SrCu9Au4 (P-31m) by r²SCAN => density 10.77 g/cm3, ΔE vs. competing phases 123 meV atom⁻¹, cohesive energy per atom 3.68 eV atom⁻¹, electronic DOS g(E_F) 0.30 per eV per atom